Computed values

Q: What does r2SCAN give for Sn migration by the vacancy mechanism in ZrO2 (monoclinic, on Zr's site, paired with a vacancy of Zr, charge -4) (remark: this method missed its lab check)?
A: The E_m along [0 0 1] is 2.37 eV.